First-principles data

Formula & System & Theory & Reaction entropy change ΔS at 298 K and a pressure of 1 bar [J/(mol K)] & ΔZPVE from reactants to products [kJ mol⁻¹] \\
\hline
gas-phase formation of WH₂(O)₂ and HCl from WH(O)₂Cl and H₂ by protonolysis & - & ωB97X-D3(BJ) & 17.0 & 6.1 \\
gas-phase abstraction Ir(Me-amd)(CO)₂ + NH₂ → Ir(CH₃NC(CH₃)NCH₂)(CO)₂ + NH₃ & Me-amd: N,N'-dimethylacetamidinate & ωB97X-D3(BJ) & -16.5 & 8.1 \\
InHF₂ + SiH₄ → InH₂F + SiH₃F (gas-phase ligand exchange) & - & ωB97X-D3(BJ) & 7.5 & 0.4 \\
gas-phase Cp protonolysis CpRh(CH2=CHCH=CH2) + CH₃CH₂OH → Rh(CH₂CHCHCH₂)(CH₃CH₂O) + CpH & - & ωB97X-D3(BJ) & 12.6 & -3.9 \\
gas-phase formation of BCl₂SCH₃ and HCl from BCl₃ and CH₃SH by protonolysis & - & ωB97X-D3(BJ) & -11.1 & -2.6 \\
the gas-phase silylation SiH2I2 + SiHCl3 → SiH2ISiCl3 + HI & - & ωB97X-D3(BJ) & -11.2 & -9.0 \\
gas-phase protolysis Pt(CH3)Cp(OH)2 + H2O → PtCp(OH)3 + CH4 & - & ωB97X-D3(BJ) & -19.4 & 3.7 \\
gas-phase reaction HfCp2Cl2 + Si(NH2)4 → Hf(NHSi(NH2)3)Cp2Cl + HCl & second reactant: a molecular model of an amino group; surface modeled: silicon nitride & ωB97X-D3(BJ) & -30.5 & -11.3 \\
abstraction reaction ScBr₃ + GeH₃ → ScBr₂ + GeH₃Br in the gas phase & - & ωB97X-D3(BJ) & -3.7 & 7.5 \\
gas-phase ligand exchange between SiH(CH₃)₂(N(CH₃)₂) and SiH₄ to give SiH₂(CH₃)(N(CH₃)₂) and SiH₃CH₃ & - & ωB97X-D3(BJ) & 10.1 & 3.0 \\
gas-phase methyl/chloride exchange between (CH3C5H4)Pt(CH3)3 and TiCl₄, forming (CH3C5H4)Pt(CH3)2Cl and Ti(CH₃)Cl₃ & - & ωB97X-D3(BJ) & 15.1 & -4.0 \\
homogeneous gas reaction in which RhH(CO)₃ oxidatively adds CH₃CH₂I to afford RhH(C₂H₅)I(CO)₃ & - & ωB97X-D3(BJ) & -182.1 & 8.4 \\